Calculations on orthorhombic ZrSn2SiO6 [Amm2, no. 38] (cell parameters taken from Ge2ZrSiO6) with r²SCAN+rVV10 yield a hole effective mass mh* harmonically averaged over directions of 0.454 m0. With r²SCAN+D3(BJ), we obtain for monoclinic Sn2S3Se [Cm, no. 8] (3 GPa) a hole effective mass mh* harmonically averaged over directions of 1.002 m0. With BLYP, we obtain for orthorhombic Sn3SiO8 [Pmmm, no. 47] a hole effective mass mh* harmonically averaged over directions of 1.853 m0. With AM05, we obtain for SiSn [R3m] a hole effective mass mh* harmonically averaged over directions of 0.106 m0. Calculations on orthorhombic TiZrO4 [Pmn2_1, no. 31] (biaxial ε∥ = -1%, (001) plane) with GGA-PBE yield a hole effective mass mh* harmonically averaged over directions of 2.259 m0, an E(ε) − E(0) of 2.260 meV per atom and an average in-plane normal stress (+ tensile, − compressive) of -2.860 GPa. With LDA, we obtain for tetragonal TiHfPb2O6 [P4/mmm, no. 123] a hole effective mass mh* harmonically averaged over directions of 0.404 m0. Calculations on tetragonal PbTi2Li4SiO10 [P-4m2, no. 115] with GGA-PBEsol yield a hole effective mass mh* harmonically averaged over directions of 1.614 m0. With r²SCAN+D3(BJ), we obtain for Sn2F3I [Cmcm] a hole effective mass mh* harmonically averaged over directions of 0.567 m0. With GGA-PBE, we obtain for rhombohedral Zr3Si3N8 [R-3m, no. 166] (cell parameters taken from Ge3Si3N8) a hole effective mass mh* harmonically averaged over directions of 0.543 m0. Calculations on tetragonal In2AgLiS4 [I-4, no. 82] with WC yield a hole effective mass mh* harmonically averaged over directions of 0.459 m0. Calculations on monoclinic SnSi3O8 [C2, no. 5] with optB88-vdW yield a hole effective mass mh* harmonically averaged over directions of 2.636 m0. With mBJ, we obtain for monoclinic Al2LuLaO6 [Pm, no. 6] (remark: doubtful) a hole effective mass mh* harmonically averaged over directions of 2.012 m0. Calculations on CsLiH4SO5 [Cm] (-1.5% biaxial strain in the (001) plane) with GGA-PBE (remark: doubtful) yield a hole effective mass mh* harmonically averaged over directions of 3.272 m0. With GGA-PBEsol, we obtain for defect chalcopyrite Ga2HgS4 [I-4, no. 82] a hole effective mass mh* harmonically averaged over directions of 0.377 m0. Experimentally, unstrained TiO2 (anatase, I41/amd) has a hole mass of 0.8 m_e. With r²SCAN, we obtain for anatase TiO2 [I41/amd] (-1% biaxial strain in the (100) plane) a hole effective mass mh* harmonically averaged over directions of 1.440 m0, an E(ε) − E(0) of 2.283 meV per atom and an average in-plane normal stress (+ tensile, − compressive) of -3.295 GPa. With PBEsol+SOC, we obtain for antifluorite K2Se (biaxial ε∥ = -1.5%, (001) plane) (remark: doubtful) a hole effective mass mh* harmonically averaged over directions of 2.593 m0.